Simulation summary

With r2SCAN+rVV10, we obtain for a Zr atom (bonded to 4 N, and to O and Ru of the surface) of intact adsorbed Zr(NMe2)4 on 0.25 ML O(hcp)/Ru(0001)-(2×2) (at a coverage of 0.99/nm²) a shortest Zr–N bond of 2.06 Å, a length of the longest zirconium–nitrogen bond of 2.42 Å, a Zr–O bond length to the surface of 2.22 Å, a Zr–Ru bond length to the surface of 2.83 Å and a vertical offset Δz from the highest non-H atom of the pre-adsorption surface of 1.6 Å.
With r2SCAN+rVV10, we obtain for a Zr atom (in C6H18N3Zr; bonded to 3 N, and to 2 O of the surface) of reacted Zr(NMe2)4 (split into C6H18N3Zr (on Hf and O) and C2H7N (with H from the slab, with no bond to the surface)) on hydroxylated monoclinic HfO2(-111), with 2.3 terminal OH and 2.3 bridging OH per nm² (coverage 0.76 per nm²) (remark: other products may be lower) a shortest Zr–N bond of 2.07 Å, a length of the longest zirconium–nitrogen bond of 2.21 Å, a shortest Zr(adsorbate)–O(surface) bond length of 1.94 Å, a longest Zr–O bond length to the surface of 2.23 Å and a vertical offset Δz from the highest non-H atom of the pre-adsorption surface of 0.9 Å.
Calculations on a Zr atom (bonded to 4 N, and to O and Ir of the surface) of intact adsorbed Zr(NMe2)4 on Ir(111) with one fcc-bound O atom per four top-layer Ir atoms (2×2 periodicity) (at a coverage of 0.98/nm²) with r2SCAN+rVV10 yield a shortest Zr–N bond of 2.06 Å, a length of the longest zirconium–nitrogen bond of 2.43 Å, a Zr–O bond length to the surface of 2.26 Å, a Zr–Ir bond length to the surface of 2.79 Å and a vertical offset Δz from the highest non-H atom of the pre-adsorption surface of 1.5 Å.
Calculations on a Zr atom (bonded to 3 N and 5 C) of intact adsorbed ZrCp(NMe2)3 on bare RuAl(110) (coverage 1.00 per nm²) with r2SCAN+rVV10 yield a shortest Zr–N bond of 2.17 Å, a length of the longest zirconium–nitrogen bond of 2.22 Å, a shortest Zr–C bond of 2.59 Å, a length of the longest zirconium–carbon bond of 2.69 Å and a vertical offset Δz from the highest non-H atom of the pre-adsorption surface of 2.8 Å.
Calculations on a Zr atom (in C9H17N2Zr; bonded to 2 N and 5 C, and to O of the surface) of the adsorbed product of the step O-H* + ZrCp(NMe2)3 → O-Zr(C5H5)(NMe2)2* + HNMe2 on α-cristobalite SiO2(101) with 4.9 single silanols per nm² (coverage 0.61 per nm²) with r2SCAN+rVV10 (remark: the product may have lower forms) yield a shortest Zr–N bond of 2.02 Å, a length of the longest zirconium–nitrogen bond of 2.13 Å, a shortest Zr–C bond of 2.51 Å, a length of the longest zirconium–carbon bond of 2.55 Å, a Zr–O bond length to the surface of 2.00 Å and a vertical offset Δz from the highest non-H atom of the pre-adsorption surface of 1.8 Å.